First-principles data

1. Hf2Sn3S9Se in Cm, 2D form, thickness 1 layer: r2SCAN+D3(BJ) E_vac − E_CBM 5.26 eV
2. Ga2Al2BAs5 (11-20) surface in R3m, film thickness 7.8 Å: optB86b-vdW E_vac − E_CBM 4.30 eV
3. In4GaAs5 in R3m, (11-20) surface, 4.2 Å film: HSE06 E_vac − E_CBM 3.32 eV
4. Sr2CaI6, S substituting for I (next to 2 Ca and 1 Sr) in a sheet, 1 in 18: PBEsol E_vac − E_CBM 5.44 eV